When the surface reaction OH(ads) → H(ads) + O(ads) on Si-terminated C49-phase TiSi2(021) (a < c < b setting) is calculated with optB88-vdW//rev-vdW-DF2 (remark: not checked against measurements), the reaction energy relative to isolated adsorbed species, without coadsorbate interactions is -0.47 eV. We ran LAK on r2SCAN geometries on an O atom (bonded to 4 In; 3.53 Å from the defect) at interstitial H (charge +1; as a hydroxyl; nearest metals Zn at 2.3 Å, In at 2.6 Å, In at 2.7 Å, In at 2.8 Å and In at 2.8 Å) in amorphous indium zinc oxide with an atomic In:Zn ratio of 2:1 (remark: such values missed their lab check; a learned potential made the glass) and found that its ¹⁷O NMR quadrupolar coupling parameter C_Q is -1.77 MHz. We ran transition-state theory with Eckart tunneling on PBE0-D3(BJ)//ωB97X-D3(BJ) on the gas-phase formation of IrH(acac)(NH2)(CO)2 from Ir(acac)(CO)2 and NH3 via oxidative addition (acac: acetylacetonate) (remark: the same calculation in ωB97M-V missed its lab check on rates; may be far slower at low pressure) and found that its log10 of the high-pressure-limit rate constant (cm³ molecule⁻¹ s⁻¹) at 100 °C is -33.9, its log10 of the high-pressure-limit rate constant (cm³ molecule⁻¹ s⁻¹) at 200 °C is -29.4, its log10 of the high-pressure-limit rate constant (cm³ molecule⁻¹ s⁻¹) at 300 °C is -26.3 and its log10 of the high-pressure-limit rate constant (cm³ molecule⁻¹ s⁻¹) at 400 °C is -24.1. When an isolated Rh adatom on Ta(100) is calculated with r2SCAN+rVV10 (remark: this method missed its lab check on metal adatoms), the adatom adsorption energy E_ads (gas-phase atom as zero, negative if bound) is -7.330 eV.